r2SCAN meta-GGA predicts that Sc2CrMoN5 in P21/m has a theoretical density of 4.92 g/cc, an E_hull (compound itself excluded from the hull) of 87 meV atom⁻¹, a cohesive energy per atom of 5.80 eV atom⁻¹ and a Fermi-level density of states of 0.07 per eV per atom. r2SCAN+U predicts that Cu5Al3Cr2O10 in C2/m has a bulk modulus K of 178 GPa. r2SCAN meta-GGA predicts that the (210) surface of Ta6IrAu in Pm-3 has a WF of 4.3 eV. r2SCAN+U gives Ca4V3O7 in Immm a theoretical density of 3.99 g/cc and an E_hull (compound itself excluded from the hull) of 151 meV atom⁻¹. HSE06 hybrid DFT gives CuOsO3 in R-3c a formation enthalpy of -0.7 eV atom⁻¹. r2SCAN meta-GGA gives Co6NiPt in P-6m2 a formation enthalpy of 0.0 eV atom⁻¹. DD-RSH-CAM gives BaTm2O4 in Pnma (remark: 4f levels left out) a calculated bandgap of 6.1 eV. r2SCAN meta-GGA predicts that Fe2Nb4O13 in Cmmm has a largest atom-resolved magnetic moment of 3.43 μ_B, a saturation magnetisation μ_0M_s of 0.00 T and a ferromagnetic stabilization energy relative to the lowest competing magnetic order of -441 meV per magnetic atom.